First-principles data

r2SCAN run on trigonal CsScGeBr₆ (P312), (11-20) surface, 10.5 Å thick film finished: calculated bandgap energy = 3.0 eV
r2SCAN run on triclinic SrAs₂Se₂S₂ (P1) finished: elastic Debye temperature θ_D = 165.2 K
DD-r2SCANH run on trigonal Ca₂Al₂Se₅ (P-3m1), germanium atom occupying an aluminum lattice site, 1 out of 8 (remark: doubtful) finished: cell spin magnetic moment = 0.500 μ_B, largest local magnetic moment (spin contribution) = 0.097 μ_B
PBEsol run on CaAg4Al8Si (P4mm), neutral Si-on-Ag antisite (site 2 of 4), 28-atom cell, from the pure elements finished: E_form = 0.3 eV
PBEsol run on Sc6ZnBi2 (P-62m), (10-10) surface, 6.7 Å film finished: surface energy = 1.1 J/m2
LAK run on trigonal ScAgSe₂ (P-3m1), (10-10) surface, 10.0 Å thick film finished: IP = 5.7 eV
r2SCAN run on monoclinic ordered Ta₀.₅Nb₀.₅P (Pc), oxygen atom occupying a phosphorus lattice site (next to 1 Nb and 5 Ta), 1 out of 16 finished: substitutional energy = -0.1 eV
vdW-DF3-opt2 run on rhombohedral LaIrAl₂ (R3m) (remark: doubtful: it includes the strain energy of another functional's geometry) finished: enthalpy of formation = -0.7 eV per atom
r2SCAN run on Ba2SrSTeSe (Pm) (remark: doubtful) finished: electron band mass = 0.41 mₑ
r2SCAN run on hexagonal Nb₂V₃Fe (P6₃/mmc) finished: cell volume per atom = 14 Å³/atom
PBEsol run on trigonal Cd₅ZnSe₂Te₄ (P3m1), neutral cadmium on the zinc site, supercell size: 48 atoms, reference: pure elements finished: E_form = 0.0 eV
r2SCAN run on tetragonal Na₂CdGeO₄ (I-4), neutral germanium on the cadmium site, supercell size: 40 atoms, reference: pure elements finished: E_form = 1.0 eV
r2SCAN+rVV10 run on Ti4C3O (R-3m), (11-20) surface, 7.6 Å film finished: work function φ = 3.5 eV
rev-vdW-DF2 run on tetragonal SrMoNiP₂ (I-4m2) finished: density of states within about 0.4 eV of the Fermi energy = 0.514 states/eV per atom
r2SCAN run on monoclinic LaCoC₂ (Cc), (010) surface, 10.8 Å thick film finished: surface energy = 1.3 J/m2
PBEsol run on rhombohedral Ag₄Al₃ (R3m), neutral silver on the aluminum site (site 2 of 3), simulation box of 28 atoms finished: density of states within about 0.4 eV of the Fermi energy = 0.289 states/eV per atom
LDA run on L21 YAg₂In, (110) surface, 7.3 Å thick film finished: density of states within about 0.2 eV of the Fermi energy = 0.650 states/eV per atom
HSE06 run on monoclinic Al₂V₂O₇ (C2/c), (001) surface, 14.5 Å thick film finished: IP = 6.2 eV
HSE06 run on rhombohedral Hf₃N₄ (R-3m), (11-20) surface, 8.5 Å thick film finished: E_vac − E_CBM = 2.0 eV
PBEsol run on tetragonal SrIr₄Ga₂Ge₄ (I-42m) finished: bulk elastic modulus = 152 GPa
PET-OMat-S (machine-learned potential) run on monoclinic Ga₂Al₂BP₅ (Cm) finished: bulk elastic modulus = 89 GPa
SevenNet-0 (machine-learned potential) run on monoclinic HfTiGe₂O₈ (Cm), nitrogen atom occupying an oxygen lattice site (site 4 of 8), 1 out of 24 finished: substitutional energy = 4.4 eV
HSE03 run on Ba2ScO4 (I4/mmm) finished: density of states within about 0.2 eV of the Fermi energy = 0.891 states/eV per atom
r2SCAN run on cubic Ba₂ScBiO₆ (Fm-3m), tin atom occupying a bismuth lattice site, 1 out of 4 finished: substitutional energy = -1.0 eV